Calculated properties

Si on N's site in wurtzite AlN (space group P63mc) (in its lowest form at each charge) was studied in DD-r2SCAN (remark: not checked against measurements), where its relaxation volume ΔV_rel of the -1 charge state, Fermi energy at the valence band edge equals 19.6 Å^3, its V_rel (q = -1, E_F = CBM) equals 12.6 Å^3, its gradient of formation energy against tensile biaxial strain, (001) plane, charge -1, p-type limit (E_F at VBM) equals -524 meV/% and its strain coefficient of the formation energy for uniaxial stress along [100], tension positive, charge state q = -1, E_F = VBM equals -187 meV/%.
An O atom (bonded to 4 Zn; 2.68 Å from the defect) at an O vacancy holding two H (charge 0; as two H on metals; the missing O was bonded to 1 Ga and 3 Zn; nearest metals Zn at 1.6 Å, Ga at 1.9 Å, Zn at 1.9 Å, Zn at 3.0 Å and Zn at 3.2 Å) in amorphous Ga-Zn mixed oxide with a molar Ga-to-Zn ratio of 1:2 was studied in r²SCAN (remark: not checked against measurements; a learned potential made the glass; with the core hole its sign may differ), where its O 1s binding energy shift in the initial-state approximation, relative to the O mean in the pristine film equals -0.39 eV and its O 1s BE shift (initial state only, same atom, defective minus pristine) equals -0.51 eV.